Mo(CH3NCH2)(N(CH3)2)3 adsorbed on Mo(110) by rev-vdW-DF2 -> shortest bond from adsorbate Mo to surface Mo 2.49 angstrom, minimum adsorbate–surface C–Mo distance 2.34 angstrom, minimum adsorbate–surface H–Mo distance 2.11 angstrom, minimum adsorbate–surface N–Mo distance 2.15 angstrom, adsorbate C–H bond length 1.14 angstrom, maximum Mo-N bond length within the adsorbate 2.37 angstrom